Calculated properties

When Ba₂Mg₆AgGa in R-3m is calculated with DFT-r2SCAN, the DOS at the Fermi level is 0.47 per eV per atom.
We ran DFT-r2SCAN on SrHfAs₂ in R-3m and found that its DOS at the Fermi level is 0.098 per eV per atom.
When FePt₃Ga in C2/c is calculated with DFT-r2SCAN, the DOS at the Fermi level is 0.41 per eV per atom.
We ran DFT-r2SCAN on ordered In₀.₄Ga₀.₄Al₀.₂ in P4/mbm and found that its DOS at the Fermi level is 0.41 per eV per atom.
When Zn₅Ga in Amm2 is calculated with DFT-r2SCAN, the DOS at the Fermi level is 0.24 per eV per atom.
We ran DFT-r2SCAN on Y₃NbPt₁₂ in P4/mmm and found that its DOS at the Fermi level is 0.43 per eV per atom.
When CeFe4B4 in P42/n is calculated with DFT-r2SCAN, the DOS at the Fermi level is 0.88 per eV per atom.
When La₃Au₄Zn₄ in Immm is calculated with DFT-r2SCAN, the DOS at the Fermi level is 0.55 per eV per atom.
When Mg2Pd2Al in Immm is calculated with DFT-r2SCAN, the DOS at the Fermi level is 0.37 per eV per atom.
We ran DFT-r2SCAN on ScPtCuAu in I-4m2 and found that its DOS at the Fermi level is 0.36 per eV per atom.
When Zr₂Nb₄Ga₃C₃ in C2/c is calculated with DFT-r2SCAN, the DOS at the Fermi level is 0.31 per eV per atom.
When YBi₁₂O₂₀ in I23 is calculated with DFT-r2SCAN, the DOS at the Fermi level is 0.37 per eV per atom.
We ran DFT-r2SCAN on TaNb₁₄Ir in Cmmm and found that its DOS at the Fermi level is 1.13 per eV per atom.
When Nb₅Cu₄Si₄ in I4/m is calculated with DFT-r2SCAN, the DOS at the Fermi level is 0.28 per eV per atom.
We ran DFT-r2SCAN on Ca₃Mg₁₁ in Immm and found that its DOS at the Fermi level is 0.57 per eV per atom.
We ran DFT-r2SCAN on MgPt₅As in P4/mmm and found that its DOS at the Fermi level is 0.39 per eV per atom.
When ScZrPt₂ in Amm2 is calculated with DFT-r2SCAN, the DOS at the Fermi level is 0.59 per eV per atom.
When Sc6C2PS3 in C2/m is calculated with DFT-r2SCAN, the DOS at the Fermi level is 0.18 per eV per atom.
When TaRh2Ir8 in C2/m is calculated with DFT-r2SCAN, the DOS at the Fermi level is 0.89 per eV per atom.
We ran DFT-r2SCAN on BaIr₂B₂ in Fddd and found that its DOS at the Fermi level is 0.22 per eV per atom.
We ran DFT-r2SCAN on Zr₅GaSi₃ in P6₃/mcm and found that its DOS at the Fermi level is 0.60 per eV per atom.
When Zr₂Cu₂Sn in P4/mbm is calculated with DFT-r2SCAN, the DOS at the Fermi level is 0.41 per eV per atom.
We ran DFT-r2SCAN on ScZrPdAu in F-43m and found that its DOS at the Fermi level is 0.88 per eV per atom.
We ran DFT-r2SCAN on Mo₂NiB₂ in P4/mbm and found that its DOS at the Fermi level is 0.39 per eV per atom.
We ran DFT-r2SCAN on La₃Rh₂CuIn₃ in P-62m and found that its DOS at the Fermi level is 0.64 per eV per atom.
We ran DFT-r2SCAN on La₄NiIn in P2₁/m and found that its DOS at the Fermi level is 0.87 per eV per atom.
When LaScMg₄ in Cm is calculated with DFT-r2SCAN, the DOS at the Fermi level is 0.67 per eV per atom.
We ran DFT-r2SCAN on LaYPd₅Si₂ in P4/mmm and found that its DOS at the Fermi level is 0.34 per eV per atom.
When Sr₅Au₂Bi in I4/mcm is calculated with DFT-r2SCAN, the DOS at the Fermi level is 0.46 per eV per atom.
We ran DFT-r2SCAN on CaYSc₂ in P4mm and found that its DOS at the Fermi level is 0.44 per eV per atom.
When W2Cr3Si in R-3m is calculated with DFT-r2SCAN, the DOS at the Fermi level is 0.81 per eV per atom.
When ZrCrP in P4/nmm is calculated with DFT-r2SCAN, the DOS at the Fermi level is 0.47 per eV per atom.